Computed values

GaP (gallium phosphide), tantalum at an interstitial site
functional: r²SCAN
remark: this charge state isn't settled
shortest Ta–P bond length, q = +4: 2.37 Å
shortest Ta–Ga bond length, q = +2: 2.59 Å
shortest Ta–Ga bond length, q = +1: 2.51 Å
shortest Ta–Ga bond length, q = 0: 2.49 Å
shortest Ta–Ga bond length, q = -1: 2.48 Å